Simulation summary

crystal; symmetry; case; theory; result
monoclinic Cd₂HgZn₂S₅; Cm; uniaxial strain ε = -0.5% along [010]; GGA-PBE; "first-shell Zn bond distance (max.) 2.397 angstrom; mean ε_trans 0.158 %"
monoclinic Cu₃Zn₂Al₅; Cm; uniaxial strain ε = -2.4% along [001]; GGA-PBEsol; "first-shell Zn bond distance (max.) 2.745 angstrom; mean ε_trans 0.847 %"
monoclinic Zn₃S₂Se; Cc; uniaxial strain ε = -0.8% along [100]; DFT-LDA; "first-shell Zn bond distance (max.) 2.397 angstrom; mean ε_trans 0.244 %"
FeZn13; C2/m; +1% biaxial strain in the (001) plane; GGA-PBE; "first-shell Zn bond distance (max.) 3.192 angstrom; ε_zz (z normal to the (001) plane) -0.838 %"
monoclinic Mg₃ZnS₄; C2/m; under biaxial strain of +1.2% in the (010) plane; r²SCAN; "first-shell Zn bond distance (max.) 2.608 angstrom; ε_zz (z normal to the (010) plane) -0.651 %"
monoclinic BeCd₄Zn₃Te₈; Pm; under biaxial strain of +2% in the (100) plane; DFT-LDA; "first-shell Zn bond distance (max.) 2.664 angstrom; ε_zz (z normal to the (100) plane) -1.717 %"
orthorhombic MgZnO₂; Pmn2₁; uniaxial strain ε = +3% along [001]; GGA-PBE; "first-shell Zn bond distance (max.) 2.031 angstrom; mean ε_trans -0.866 %"
Zn7S6Se; Imm2; -; r²SCAN; first-shell Zn bond distance (max.) 2.439 angstrom